DFT results

| Crystal | System | Method | Remark | ΔG at 25 °C from the lower to the upper of the two points defining the ωB97M-V barrier [kJ mol⁻¹] |
|---|---|---|---|---|
| hydrolytic cleavage of the silicon–oxygen bond of the SiO2 model compound Si(OH)2F-OSiH3 by H2O in an aqueous medium | in neat water with 2 additional explicit waters, associative route | B3LYP-D4/C-PCM | this method missed its lab check | 65.5 |
| Si-Ge oxidation in Si(GeH3)2(OH)-GeH3 (cluster model for SiGe) by peroxyethanoic acid with added HF, aqueous | nonconcerted oxidation, 3 additional explicit H₂O, 1 M preformed etchant complex | B3LYP-D4/C-PCM | this method missed its lab check; ωB97M-V's barriers for Ge and SiGe are far above those from measured etch rates | 73.0 |
| Zr-O bond breaking by acid hydrolysis (H3O⁺, aqueous) in the Zr(OH)3-OZr(OH)3 cluster model of ZrO2 | no extra explicit waters, [etchant] = 1 mol/L, by hydrolysis | B3LYP-D4/C-PCM | this method missed its lab check; the metal has fewer neighbors than in many solids, so may react far more easily than its film; the metal may hold too few waters; with so few waters the barrier may be far off; ωB97M-V's barriers on metals are below measured ones; forms with a further bridge, which can be much lower, were left out | 56.8 |
| H2SO5-mediated oxidation of the SiGe model compound Ge(SiH3)3–H at the Ge–H bond in water | 3 extra explicit H2O, preassociated etchant at 1 mol/L, concerted oxidation | B3LYP-D4/C-PCM | this method missed its lab check; B3LYP-D4 and ωB97M-V disagree, so the saddle may be misplaced; ωB97M-V's barriers for Ge and SiGe are far above those from measured etch rates | 86.7 |
| aqueous-phase scission of the indium–nitrogen bond in In(OH)2(H2O)-NH2 (a molecular model for InN) by HBr | 3 additional explicit water molecules, 1 M preassociated etchant, incoming ligand binds to the metal first | B3LYP-D4/C-PCM | this method missed its lab check; the metal has fewer neighbors than in many solids, so may react far more easily than its film; the metal may hold too few waters; ωB97M-V's barriers on metals are below measured ones | 47.1 |
| breaking of the Si-N bond by HF2⁻(aq) in SiN_x modeled as the cluster Si(OH)3-NHSiH3 | no explicit water beyond the model, etchant concentration 1 mol·L⁻¹, associative mechanism | B3LYP-D4/C-PCM | this method missed its lab check; with so few waters the barrier may be far off; ωB97M-V's Si-N barriers are far below those from measured etch rates | 57.9 |
| the aqueous cleavage of the Si-O bond of Si(C2H5)(CH3)2-OSiH3 (a cluster model of a silylated oxide or low-k film) by water | 3 further explicit waters, in pure water, direct path with no adduct | B3LYP-D4/C-PCM | this method missed its lab check | 142.0 |
| Si-Cl cleavage reaction between the HF2⁻ anion and halogen-etched silicon in aqueous media (cluster model: Si(SiH3)3-Cl) | 1 additional explicit water molecule(s), etchant 1 mol/L, associative pathway | B3LYP-D4/C-PCM | this method missed its lab check; with so few waters the barrier may be far off | 30.9 |
| acid hydrolysis of the Ge–O bond in GeF3-OSiH3 (a cluster model of SiGe oxide) with aqueous H3O⁺ | explicit solvation by 3 further H2O, 1 mol dm⁻³ etchant, by an associative mechanism | B3LYP-D4/C-PCM | this method missed its lab check | 45.4 |
| aqueous oxidation of the Si-Si bond of Si(OH)-Si at a corner of a ten-atom cage cut from silicon and capped with H, as on a (111) face (a cluster model of silicon) by H2SO5 | nonconcerted oxidation, 3 additional explicit H₂O, 1 M preformed etchant complex | B3LYP-D4/C-PCM | this method missed its lab check | 84.7 |
| the aqueous cleavage of the Ge-Si bond of Ge(SiH3)3-SiH3 (a cluster model of SiGe) by HF with H3O⁺ | 3 further explicit waters, etchant at 1 mol/L, its parts already together, direct path with no adduct | B3LYP-D4/C-PCM | this method missed its lab check; a lower path may exist; ωB97M-V's barriers for Ge and SiGe are far above those from measured etch rates | 204.6 |
| aqueous-phase scission of the Si-O linkage by H2F3⁻ in the Si(CH3)2(OH)-OSiH3 cluster representing an organosilicate low-κ dielectric | explicit solvation by 3 further H2O, 1 mol dm⁻³ etchant, by an associative mechanism | B3LYP-D4/C-PCM | this method missed its lab check | 80.8 |
| aqueous-phase scission of the indium–oxygen bond in InCl2(H2O)-OIn(OH)2(H2O) (a molecular model for In2O3) by H3PO4 | 3 extra explicit H2O, [etchant] = 1 M, incoming ligand coordinates to the metal first | B3LYP-D4/C-PCM | this method missed its lab check; the metal has fewer neighbors than in many solids, so may react far more easily than its film; the metal may hold too few waters; ωB97M-V's barriers on metals are below measured ones; forms with a further bridge, which can be much lower, were left out | 25.1 |
| Si–H bond-breaking reaction of the model silicon cluster SiH(SiH3)(OH)-H with OH⁻ in water | explicit solvation by 3 further H2O, 1 mol dm⁻³ etchant, by an associative mechanism | B3LYP-D4/C-PCM | this method missed its lab check | 75.0 |
| wet-etch step in which HF, with H3O⁺ present, breaks the Si-Si bond of SiHF-Si on an edge of a ten-atom silicon cluster terminated by H (cluster model of the (100) Si face), in aqueous solution | 1 M pre-complexed etchant, +3 explicit H2O, associative route | B3LYP-D4/C-PCM | this method missed its lab check; B3LYP-D4 and ωB97M-V disagree, so the saddle may be misplaced | 130.8 |
| H3PO4-aided breaking of the Si-Si bond by H2O under aqueous conditions in silicon modeled as the cluster SiHF2-SiH3 | explicit solvation by 3 further H2O, 1 mol dm⁻³ etchant, by an associative mechanism | B3LYP-D4/C-PCM | this method missed its lab check | 113.7 |
| Si-Cl hydrolysis of Si(SiH3)3-Cl by H2O (halogen-etched Si cluster model, aqueous) | in neat water with 4 additional explicit waters, associative route | B3LYP-D4/C-PCM | this method missed its lab check | 40.6 |
| aqueous cleavage of the Ge-Ge bond of Ge(OH)2-Ge on an edge of a ten-atom cage cut from germanium and capped with H, as on a (100) face (a cluster model of germanium) by HF2⁻ | explicit solvation by 3 further H2O, 1 mol dm⁻³ etchant, by an associative mechanism | B3LYP-D4/C-PCM | this method missed its lab check; ωB97M-V's barriers for Ge and SiGe are far above those from measured etch rates | 121.5 |
| H3PO4-assisted hydrolysis of the Si–H bond in SiF3-H in aqueous solution | explicit solvation by 3 further H2O, 1 mol dm⁻³ etchant, by an associative mechanism | B3LYP-D4/C-PCM | this method missed its lab check | 71.2 |
| aqueous cleavage of the Si-O bond of Si(CH2CH2CF3)(OH)2-OSiH3 (a cluster model of a low-k film or a silane's monolayer) by HF | explicit solvation by 3 further H2O, 1 mol dm⁻³ etchant, by an associative mechanism | B3LYP-D4/C-PCM | this method missed its lab check | 69.3 |
| the aqueous cleavage of the Si-H bond of Si(SiH3)3-H (a cluster model of silicon) by F⁻ | no further explicit waters, etchant at 1 mol/L, associative path | B3LYP-D4/C-PCM | this method missed its lab check; rough, as its top isn't a saddle; with so few waters the barrier may be far off | 99.7 |
| the aqueous cleavage of the Si-N bond of Si(NHSiH3)(NH2)2-NHSiH3 (a cluster model of silicon nitride) by H2F3⁻ | 3 further explicit waters, etchant at 1 mol/L, associative path | B3LYP-D4/C-PCM | this method missed its lab check; probably overstates the barrier, as another protonated group would leave first; ωB97M-V's Si-N barriers are far below those from measured etch rates | 49.6 |